First-principles data

[ωB97M-V/SMD//B3LYP-D4] intermediate in the aqueous cleavage of the Zn-O bond of Zn(OH)(H2O)2-OSn(OH)3 (a cluster model of an oxide of In, Ga, Zn or Sn, such as IGZO or ITO) by F⁻, 3 further explicit waters, etchant at 1 mol/L, a path on which the metal first binds the new group; at this point: with the bond whole and a new group other than water on the metal: Wiberg index of the scissile Zn–O bond to the leaving group = 0.16, q_IAO(central Zn) = 1.57 e, intrinsic atomic orbital (IAO) charge of the departing oxygen = -1.00 e, Wiberg bond order (WBO) of the new zinc–fluorine bond = 0.18
[ωB97M-V/SMD//B3LYP-D4] first transition state in the aqueous cleavage of the Zn-O bond of Zn(OH)(H2O)2-OZn(OH)(H2O)2 (a cluster model of an oxide of In, Ga, Zn or Sn, such as IGZO or ITO) by H3PO4, 3 further explicit waters, etchant at 1 mol/L, a path on which the metal first binds the new group; at this point: Zn-O forms: Wiberg index of the scissile Zn–O bond to the leaving group = 0.21, q_IAO(central Zn) = 1.56 e, intrinsic atomic orbital (IAO) charge of the departing oxygen = -1.18 e
[ωB97M-V/SMD//B3LYP-D4] intermediate in the aqueous cleavage of the Zn-O bond of Zn(OH)(H2O)2-OZn(OH)(H2O)2 (a cluster model of an oxide of In, Ga, Zn or Sn, such as IGZO or ITO) by HCl, 3 further explicit waters, etchant at 1 mol/L, its parts already together, a path on which the metal first binds the new group; at this point: with the bond whole and a new group other than water on the metal: Wiberg index of the scissile Zn–O bond to the leaving group = 0.16, q_IAO(central Zn) = 1.50 e, intrinsic atomic orbital (IAO) charge of the departing oxygen = -1.17 e, Wiberg bond order (WBO) of the new zinc–chlorine bond = 0.27